First-principles data

hafnon (hafnium(IV) silicate), fluorine at the oxygen position paired with titanium at the hafnium position, -1 charge state, spin-1, near-Cs symmetry
functional: PBEsol on HSE06 geometries
net spin on all the F atoms: 0.04 electrons
net spin on all the Hf atoms: 0.10 electrons
net spin on all the O atoms: 0.23 electrons
net spin on all the Si atoms: 0.03 electrons
net spin on all the Ti atoms: 1.60 electrons